{"compound": "La2NiSb4", "space_group": "P-4m2", "method": "r2SCAN+rVV10", "electric field gradient Vzz at La [×10²¹ V/m²]": 1.01, "EFG asymmetry parameter η at the La site": 0.82, "magnitude of the La quadrupole coupling constant [MHz]": 5.04, "highest NQR transition frequency for La [MHz]": 1.00, "electric field gradient Vzz at Ni [×10²¹ V/m²]": 0.79, "EFG asymmetry parameter η at the Ni site": 0.00}
{"compound": "SiAsSe", "space_group": "Pnna", "method": "r2SCAN+rVV10", "electric field gradient Vzz at As [×10²¹ V/m²]": -15.6, "EFG asymmetry parameter η at the As site": 0.84, "magnitude of the As quadrupole coupling constant [MHz]": 117, "highest NQR transition frequency for As [MHz]": 65.1, "electric field gradient Vzz at Se [×10²¹ V/m²]": -30.6, "EFG asymmetry parameter η at the Se site": 0.44}